First-principles data

CoAl2SO8 in Cmmm, +1.6% biaxial strain in the (001) plane, other dimensions held
functional: r2SCAN-L
total magnetic moment per atom: 0.1 μB per atom

TiMnFe2Ir2Al2 in #115, P-4m2 ordering, 100% unlike pairs
functional: PBEsol
total magnetic moment per atom: 0.4 μB per atom

triclinic copper tungstate
functional: HSE06
total magnetic moment per atom: 0.2 μB per atom

NaFeClBr3 in P1
functional: N12
total magnetic moment per atom: 0.0 μB per atom

Fe13Ge3 in Pm-3m, +0.75% biaxial strain in the (001) plane
functional: r2SCAN
total magnetic moment per atom: 2.1 μB per atom

Co4Rh in I4/m
functional: LDA
total magnetic moment per atom: 1.4 μB per atom

TiCo6Si5 in #65, at 3 GPa
functional: HSE06
total magnetic moment per atom: 0.5 μB per atom

full-Heusler Co2FeAl
functional: HSE06
total magnetic moment per atom: 1.3 μB per atom
observed: saturation moment per atom 1.38 μB

Pt7Ni in #225, uniaxially strained by -3% along [111], zero transverse strain
functional: HSEsol
total magnetic moment per atom: 0.4 μB per atom

Ru2CoNi2Al3 in R3m, +2% uniaxial strain along [1-100]
functional: PBEsol
total magnetic moment per atom: 0.3 μB per atom

RuCo6Ag3 in P3m1, +3.6% uniaxial strain along [1-100]
functional: r2SCAN
total magnetic moment per atom: 1.1 μB per atom

BaSrRu2O6 in #44, uniaxial strain ∥ [001]: -0.75%
functional: PBEsol
total magnetic moment per atom: 0.3 μB per atom

Ti2Co4CuRh in P4/mmm, at 10 GPa
functional: PBEsol
total magnetic moment per atom: 0.1 μB per atom

FeCr2SnO6 in #146
functional: BEEF-vdW
total magnetic moment per atom: 0.2 μB per atom

bismuth nickelate in #160, using the BiFeO3 cell parameters
functional: MS-B86bl
total magnetic moment per atom: 0.2 μB per atom

Pd2Co3Pt2Ni in #119
functional: HSE06
total magnetic moment per atom: 1.1 μB per atom